{"compound": "Ni3Ir8", "space_group": "C2/m", "method": "DFT (r2SCAN)", "compression modulus [GPa]": 326}